the Ga1 Nb1 Rh2(112) surface (I4/mmm, tetragonal) was studied in the study of adsorption in HSE06+D4 (starting from r2SCAN's structures), where its ΔE_ads of H (HSE06-D4) equals -0.77 eV, its ΔE_ads of S (HSE06-D4) equals -2.32 eV and its HSE06-D4 adsorption energy of H relative to that of S equals 1.55 eV.
Within the study of adsorption in HSE06+D4 (starting from r2SCAN+rVV10's structures), the ordered W0.25Mo0.75Se2(11-216) surface (P-6m2, hexagonal) is found to have a ΔE_ads of H (HSE06-D4) of -0.80 eV.
the clinopyroxene CaZnGe2O6(110) surface was studied in the study of adsorption in HSE06+D4 (starting from r2SCAN's structures), where its ΔE_ads of H (HSE06-D4) equals 0.664 eV.
the 1T-ZrSe2(0001) surface was studied in the study of adsorption in HSE06+D4 (starting from r2SCAN+rVV10's structures) (remark: at this coverage), where its ΔE_ads of H (HSE06-D4) equals 1.13 eV.
Within the study of adsorption in HSE06+D4 (starting from r2SCAN's structures), the As1 Ni1 Ta2(012) surface (P21/m, monoclinic) is found to have a ΔE_ads of H (HSE06-D4) of -1.191 eV.
the Hf5 N8 Sc3(01-12) surface (R-3m, rhombohedral) was studied in the study of adsorption in HSE06+D4 (starting from r2SCAN's structures) (remark: on one of two sides that nearly tie), where its ΔE_ads of H (HSE06-D4) equals -0.63 eV.
The (001) surface of RbNbO3 (C2/m) (slab: large) was studied in the study of adsorption in HSE06+D4 (starting from r2SCAN's structures) (remark: at this coverage), where its ΔE_ads of H (HSE06-D4) equals 0.74 eV.
Within the study of adsorption in HSE06+D4 (starting from r2SCAN's structures), the Hf2 N3 Sc1(0001) surface (P-3m1, trigonal) is found to have a ΔE_ads of H (HSE06-D4) of -1.52 eV.
the As1 Cu3 S4(110) surface (Pmn21, orthorhombic) was studied in the study of adsorption in HSE06+D4 (starting from r2SCAN's structures) (remark: at this coverage), where its ΔE_ads of H (HSE06-D4) equals 0.52 eV.
Within the study of adsorption in HSE06+D4 (starting from r2SCAN's structures), the C5 N3 Ti16(201) surface (Cm, monoclinic) (remark: on one of two sides that nearly tie) is found to have a ΔE_ads of H (HSE06-D4) of -1.60 eV, a ΔE_ads of N (HSE06-D4) of -4.45 eV and a HSE06-D4 adsorption energy of H relative to that of N of 2.86 eV.
Within the study of adsorption in HSE06+D4 (starting from r2SCAN+rVV10's structures), the Ag1 Cd1 In1 Se3(010) surface (Cm, monoclinic) (remark: at this coverage) is found to have a ΔE_ads of H (HSE06-D4) of 1.25 eV.
Within the study of adsorption in HSE06+D4 (starting from r2SCAN's structures), the Bi2 Rh3 Sn1(100) surface (Cmcm, orthorhombic) is found to have a ΔE_ads of H (HSE06-D4) of -0.82 eV, an E_ads of CO (HSE06+D4) of -2.15 eV and a hydrogen adsorption energy minus CO adsorption energy from HSE06 with the D4 dispersion correction of 1.33 eV.